Task: estimate the ωB97M-V/SMD//B3LYP-D4 with no outer waters and a literature proton hydration energy result for the aqueous half-reaction [Sn(C6H6O7)(OH)2(H2O)2] + 2 e⁻ ⇌ [Sn(C6H4O7)(H2O)]²⁻ + 3 H2O (ligand, in any protonation state: citrate) (remark: this method missed its lab check; the method's mean absolute error on like measurements is 0.49 V).
Answer: standard reduction potential vs SHE 0.22 V

Task: estimate the rev-vdW-DF2 result for Ni_ad on free-standing 1L 2H-MoS2 at ε_biax = −2% (remark: not checked against measurements).
Answer: binding energy of the free neutral atom to the sheet (positive if bound) 3.35 eV

Q: What does HSE06 on r2SCAN geometries give for an In atom (bonded to 5 O; 2.62 Å from the defect) at interstitial H (charge +1; as a hydroxyl; nearest metals Zn at 2.4 Å, In at 2.6 Å, In at 2.7 Å, In at 2.8 Å and In at 3.4 Å) in amorphous indium gallium zinc oxide with an atomic ratio of In:Ga:Zn = 3:1:1 (remark: such values missed their lab check, which had only other elements; a learned potential made the glass)?
A: The quadrupole coupling C_Q of ¹¹⁵In is -288 MHz.

Task: estimate the r2SCAN+rVV10 on rescaled r2SCAN geometries result for F trapped at a vacancy of Ni in NiSi2 in Fm-3m (F next to 2 Si, one Si atom moved from its own site to a site of Ni) (remark: not checked against measurements).
Answer: binding energy of interstitial F to the vacancy (positive if they attract, without zero-point energy) 0.78 eV and binding energy of interstitial F to the vacancy (positive if they attract, with zero-point energy from r2SCAN) 0.77 eV

Task: estimate the LAK on r2SCAN geometries result for an O atom (bonded to 3 Ga; 2.96 Å from the defect) at interstitial H (charge -1; as a hydroxyl; nearest metals Ga at 2.4 Å, Ga at 2.4 Å, Ga at 2.6 Å, Ga at 2.9 Å and Ga at 3.0 Å) in amorphous Ga-Zn oxide (Ga:Zn = 2:1) (remark: such values missed their lab check; a learned potential made the glass; metals trap two of the electrons; includes a lasting rearrangement of the glass).
Answer: quadrupole coupling C_Q of ¹⁷O 4.18 MHz

Task: estimate the harmonic transition-state theory on RPBE//rev-vdW-DF2 result for the reaction Ir(cod)(Cp)* + O* → Ir(Cp)* + cyclo[CH(O)CH2CH2CHCHCH2CH2CH]* on Ir(100) (cod: 1,5-cyclooctadiene) (remark: the path may rise further; only an estimate, as no saddle converged).
Answer: log10 of the forward rate constant in s⁻¹ (200 °C, per site at unit coverages) -12.8, log10 of the forward rate constant in s⁻¹ (300 °C, per site at unit coverages) -8.2, log10 of the forward rate constant in s⁻¹ (400 °C, per site at unit coverages) -5.1 and log10 of the backward rate constant in s⁻¹ (300 °C, per site at unit coverages) -23.7

Task: estimate the BEEF-vdW on rev-vdW-DF2 geometries result for an ordered monolayer of the alcohol C10H5F17O (R-OH → RO* + H*, R = 1H,1H,2H,2H-perfluorodecyl, H* on a surface anion) on clean monoclinic HfO2(001) (2.53 molecules per nm², 2 per cell) (remark: not checked against measurements; the surface may rebuild to a lower form).
Answer: reaction energy per molecule (from the uncoated surface and the gas, negative if favourable) -2.45 eV

Task: estimate the PBEsol on HSE06 geometries result for Ti on Zr's site next to a vacancy of O in monoclinic ZrO2 in P21/c (charge +1, spin 1/2, on the O site with 3 Zr at a mean 2.09 Å, about C1 symmetry, nucleus: O with 1 Ti at 2.02 Å and 3 Zr at 2.15 to 2.27 Å, 2.02 Å from the atom with the most spin).
Answer: isotropic ¹⁷O hyperfine coupling a -0.56 MHz, axial ¹⁷O hyperfine coupling b (A∥ = a + 2b) -3.00 MHz, quadrupole coupling eQVzz/h of ¹⁷O -0.90 MHz and net spin on the atom (in its Voronoi cell) 0.016 electrons

Task: estimate the HSE06 on r2SCAN geometries result for Ga-site-doped GaP (F-43m) with 7.7×10²⁰ Zn atoms per cm³ (3.12% of that sublattice) (periodic array of neutral dopants, at the undoped r2SCAN lattice, no spin-orbit coupling) (remark: not checked against measurements).
Answer: Fermi level below the valence band edge (undoped host with as many holes in rigid bands) 0.219 eV and density of states at the Fermi level (undoped host with as many holes in rigid bands) 5.4e+21 per eV per cm³

Q: What does r2SCAN+rVV10//rev-vdW-DF2 give for the reaction CCN* → CN* + C* on Pt(111) (remark: not checked against measurements)?
A: The reaction energy (each species adsorbed separately) is -0.02 eV.

Q: What does DFT (r2SCAN) give for the W–H complex (W(Hf)–H(i)) in HfZrO4 in Pc, No. 7 (polar orthorhombic phase, Hf and Zr in alternate (001) planes, charge +1, C1 symmetry, atom: the defect's H, with 1 O, 1 W and 1 Zr as neighbours)?
A: The distance H···O (to the nearest acceptor that the O-H faces) is 2.02 Å, the distance O···O (to the nearest acceptor that the O-H faces) is 2.76 Å and the angle O-H···O (to the nearest acceptor that the O-H faces) is 132 degrees.

Q: What does DFT (r2SCAN) give for an O atom (bonded to 3 Ga; 3.36 Å from the defect) at an O vacancy (charge 0; the missing O was bonded to 1 In and 2 Ga; nearest metals In at 1.8 Å, Ga at 1.8 Å, Ga at 3.0 Å, Ga at 3.1 Å and Ga at 3.5 Å) in amorphous In-Ga oxide (In:Ga = 1:5) (remark: not checked against measurements; a learned potential made the glass; with the core hole its sign may differ)?
A: The initial-state O 1s binding-energy shift (relative to its element's mean in the defect-free film) is 0.00 eV and the initial-state O 1s binding-energy shift (relative to the same atom without the defect) is -0.46 eV.

Task: estimate the DFT (r2SCAN) result for an O atom (bonded to 1 In and 2 Ga; 2.98 Å from the defect) at an O vacancy (charge 0; the missing O was bonded to 1 In, 1 Ga and 1 Zn; nearest metals Ga at 1.5 Å, In at 1.6 Å, Zn at 2.2 Å, Ga at 3.3 Å and Ga at 3.6 Å) in amorphous indium gallium zinc oxide with an atomic ratio of In:Ga:Zn = 1:4:1 (remark: such values missed their lab check; a learned potential made the glass).
Answer: quadrupole coupling C_Q of ¹⁷O 5.38 MHz and field-gradient asymmetry η 0.47

Q: What does transition-state theory on PBEsol with r2SCAN+rVV10's prefactor give for an isolated Mn adatom at the A step of stepped Mg(0001) (square microfacet) (remark: the same calculation in r2SCAN+rVV10 missed its lab check on barriers; the adatom is metastable, as it's lower once it enters or rearranges the surface)?
A: The rate per path of descending the step by a hop (25 °C) is 9.6e+07 s⁻¹, the rate per path of descending the step by a hop (100 °C) is 7e+08 s⁻¹, the rate per path of descending the step by a hop (250 °C) is 6.8e+09 s⁻¹ and the rate per path of descending the step by a hop (400 °C) is 2.4e+10 s⁻¹.

Task: estimate the PBEsol (partly with r2SCAN force constants) + T-matrix and Boltzmann transport result for substitutional Pt on the Ga site (Pt(Ga)) in wurtzite GaN (charge -1, 2 unpaired electrons, no free-carrier scattering, 1e20 defects/cm³, averaged over directions) (remark: the same calculation in r2SCAN missed its lab check on dopants that give free carriers; leaves out scattering by the defect's spin or reorientation).
Answer: lattice thermal conductivity at 300 K (with only the defect's mass change) 105 W/(m K)

Q: What does DFT (r2SCAN) give for a Zn atom (bonded to 4 O at 1.89 to 2.29 Å) in amorphous indium gallium zinc oxide with an atomic ratio of In:Ga:Zn = 2:1:1 (defect-free, quenched sample 8) (remark: such values missed their lab check; a learned potential made the glass)?
A: The quadrupole coupling C_Q of ⁶⁷Zn is -31.1 MHz and the field-gradient asymmetry η is 0.84.